First-principles data

[r2SCAN meta-GGA] zircon-type ZrSiO4, F_{O}-Y_{Zr} complex (remark: the host may rearrange around F_O–Y_Zr(-2); the host may rearrange around F_O(-1)): pairing energy (energy released on pairing) for F_{O}^- + Y_{Zr}^- → (F_{O}-Y_{Zr})^2- = -0.12 eV
[r²SCAN+rVV10 with HSE06 band edges] monoclinic C16H14N4O6 (space group P2_1/c), V_{C}, 4e (0.31, 0.65, 0.2), μi from equilibrium with the host's decomposition phases (remark: further charges may be stable): formation energy with the Fermi level at midgap = 0.61 eV
[r2SCAN meta-GGA] monoclinic BaYAgO3 (space group P2_1/m), (100) face, outermost layer Ba, subsurface O, from the bulk band edges: valence band maximum below the vacuum level = 2.0 eV
[r²SCAN+rVV10 with HSE06 band edges] luzonite-type In0.75Ga0.25As (space group P-43m), As_{Ga}: double donor level (2+/+) above Ev = 0.21 eV, double donor level (2+/+) below Ec = 0.37 eV, donor level (+/0) above Ev = 0.55 eV, donor level (+/0) below Ec = 0.03 eV